Q: What does GGA-PBE give for ZrSiS (space group P4/nmm, no. 129) (+2.4% biaxial strain in the (001) plane, other dimensions held)?
A: The ΔE vs. the undeformed cell is 18.72 meV per atom and the half-trace of the in-plane stress tensor (compression negative) is 6.975 GPa.

Task: estimate the LDA result for ordered Cd0.2Hg0.8S (space group I-4m2, no. 119) (+4.5% uniaxial strain along [110]).
Answer: ΔE vs. the undeformed cell 4.129 meV per atom and uniaxial stress (+ tensile, − compressive) 1.286 GPa

Task: estimate the MACE-MPA-0 (machine-learned potential) result for SrCaCd4Sb4 (space group P-3m1, no. 164) (+0.5% biaxial strain in the (0001) plane).
Answer: ΔE vs. the undeformed cell 0.367 meV per atom and half-trace of the in-plane stress tensor (compression negative) 0.384 GPa

Q: What does GGA-PBEsol give for CuAlTe2 (space group P3m1, no. 156) (-0.5% biaxial strain in the (0001) plane)?
A: The ΔE vs. the undeformed cell is 0.528 meV per atom and the half-trace of the in-plane stress tensor (compression negative) is -0.572 GPa.

Task: estimate the rigid-ion Morse (force field) result for cubic SrTiO3 (space group Pm-3m) (-4.5% uniaxial strain along [111], other dimensions held).
Answer: ΔE vs. the undeformed cell 27.77 meV per atom and uniaxial stress (+ tensile, − compressive) -17.02 GPa

Q: What does PET-OMat-S (machine-learned potential) give for ordered Sn0.5Ge0.5Te (space group P4/mmm, no. 123) (+3% biaxial strain in the (001) plane, other dimensions held)?
A: The ΔE vs. the undeformed cell is 18.19 meV per atom and the half-trace of the in-plane stress tensor (compression negative) is 2.997 GPa.

Task: estimate the MACE-MPA-0 (machine-learned potential) result for Ti4CN3 (space group Cmmm, no. 65) (+1.2% uniaxial strain along [001]).
Answer: ΔE vs. the undeformed cell 1.957 meV per atom and uniaxial stress (+ tensile, − compressive) 5.403 GPa

Q: What does PET-OMAD-S+D3(BJ) (machine-learned potential) give for ordered Sn0.2Si0.8C (space group P3m1, no. 156) (+3% uniaxial strain along [11-20])?
A: The ΔE vs. the undeformed cell is 10.90 meV per atom and the uniaxial stress (+ tensile, − compressive) is 10.17 GPa.

Task: estimate the PET-OMat-S (machine-learned potential) result for ordered Sc0.6Al0.4N (space group Immm, no. 71) (+3% shear strain between [100] and [001]).
Answer: ΔE vs. the undeformed cell 2.814 meV per atom and σ_shear 2.914 GPa

Q: What does PET-OMat-S (machine-learned potential) give for La2O2Se (space group P-3m1, no. 164) (+1% uniaxial strain along [0001])?
A: The ΔE vs. the undeformed cell is 0.825 meV per atom and the uniaxial stress (+ tensile, − compressive) is 1.212 GPa.

Q: What does GGA-PBEsol give for Sr2HfTiO6 (space group P4/mmm) (+4.5% biaxial strain in the (110) plane) (remark: doubtful)?
A: The ΔE vs. the undeformed cell is 55.06 meV per atom.

Q: What does GGA-PBE give for Ag3Cu3Sn2 (space group Amm2, no. 38) (-1% biaxial strain in the (010) plane) (remark: doubtful)?
A: The ΔE vs. the undeformed cell is 0.930 meV per atom.

Task: estimate the CHGNet 0.3.0 (machine-learned potential) result for Mn2CoAu (space group P4/mmm, no. 123) (+1.8% shear strain between [110] and [001]) (remark: not the ground state).
Answer: ΔE vs. the undeformed cell 0.492 meV per atom and σ_shear 0.673 GPa

Task: estimate the GGA-PBE result for wurtzite AlAs (space group P63mc) (-1.5% biaxial strain in the (0001) plane).
Answer: ΔE vs. the undeformed cell 5.292 meV per atom and half-trace of the in-plane stress tensor (compression negative) -2.431 GPa

Task: estimate the PET-OMat-S (machine-learned potential) result for a nanosheet of H2CdO2 (+1% biaxial strain in its plane).
Answer: ΔE vs. the undeformed cell 0.830 meV per atom and mean in-plane 2D stress (positive = tensile) 0.584 N/m

Task: estimate the PET-MAD-S 1.6 (machine-learned potential) result for monoclinic NaOH (+2% biaxial strain in the (001) plane, other dimensions held).
Answer: ΔE vs. the undeformed cell 2.701 meV per atom and half-trace of the in-plane stress tensor (compression negative) 2.013 GPa